Computed values

trigonal Co2NiSi6 [No. 164]; DFT-PBEsol; electronic DOS in a window of about ±0.2 eV centered on the Fermi energy 0.227 states/eV per atom
orthorhombic ZrTiSi2 (100) [No. 31], slab thickness = 3.7 Å; DFT (LDA); electronic DOS in a window of about ±0.2 eV centered on the Fermi energy 0.733 states/eV per atom